Simulation summary

DD-PBE0 on HSE06 geometries run on 4H-silicon carbide, Tc incorporated on the Si sublattice, 4H polytype, charge +1, spin 1, on the quasi-cubic site of Si, about C3v symmetry, nucleus: Si with 4 C at 1.88 to 1.90 Å, 3.15 Å from the atom with the most spin, mean of 9 alike finished: net spin on the atom (in its Voronoi cell) = 0.020 electrons
r2SCAN on HSE06 geometries run on rutile titanium dioxide [P4₂/mnm], H–H complex (Hᵢ–Hᵢ), charge 0, spin 1, about C1 symmetry, nucleus: O with 3 Ti at 1.87 to 2.03 Å, 7.12 Å from the atom with the most spin finished: net spin on the atom (in its Voronoi cell) = 0.010 electrons